First-principles data

Task: estimate the DFT-PBE result for Ti2ZnMgO6 (space group Cm, no. 8).
Answer: conduction-band effective mass 1.57 m0

Q: What does DFT (LDA) give for Al2Mg3N4 (space group C2/c, no. 15) (uniaxial [100] strain of +1.2%)?
A: The conduction-band effective mass is 0.28 m0.

Q: What does PBE+D3(BJ) give for ScAuF4 (space group Cmmm, no. 65)?
A: The conduction-band effective mass is 0.75 m0.

Q: What does DFT-PBEsol give for Al3Ga2Sc3N8 (space group P3m1, no. 156)?
A: The conduction-band effective mass is 0.30 m0.

Task: estimate the DFT (LDA) result for KSbO3 (space group R-3, no. 148) (shear strain of +4.5% between the [0001] and [11-20] directions).
Answer: conduction-band effective mass 0.43 m0

Task: estimate the DFT (LDA) result for ScGaBN3 (space group P3m1, no. 156) (remark: doubtful).
Answer: conduction-band effective mass 1.63 m0

Task: estimate the DFT-PBE result for BiTaSe4 (space group I41/a).
Answer: conduction-band effective mass 0.65 m0

Q: What does RPBE give for ordered AgCl0.5I0.5 (space group R-3m, no. 166)?
A: The conduction-band effective mass is 0.21 m0.

Q: What does DFT-PBEsol give for ZnSnCdO3 (space group Pmm2, no. 25)?
A: The conduction-band effective mass is 0.39 m0.

Task: estimate the DFT-PBEsol result for Hf2ZnMgO6 (space group R3, no. 146) (biaxially strained by -1.6% in the (0001) plane) (remark: doubtful).
Answer: conduction-band effective mass 1.54 m0

Task: estimate the WC result for ordered Hf0.5Ti0.5O2 (space group R-3m, no. 166).
Answer: conduction-band effective mass 0.98 m0

Q: What does optB88-vdW give for SnZrPb2O6 (space group Pmm2, no. 25) (biaxially strained by -0.5% in the (001) plane)?
A: The conduction-band effective mass is 0.49 m0.

Task: estimate the PBE+SOC result for beta-Zr2N2S.
Answer: conduction-band effective mass 0.43 m0

Task: estimate the LAK result for Ti2SrSnO6 (space group P4mm, no. 99) (remark: doubtful).
Answer: conduction-band effective mass 0.79 m0

Task: estimate the DFT (LDA) result for In3AlPSb3 (space group R3m, no. 160) (remark: doubtful: the gap is so narrow that the bands may be inverted).
Answer: conduction-band effective mass 0.15 m0

Q: What does DFT-PBEsol give for Ti2N2O (space group Cmc2_1, no. 36) (uniaxial [100] strain of +1%) (remark: doubtful: the k-points may have missed a band edge, or a crossing of bands)?
A: The conduction-band effective mass is 0.93 m0.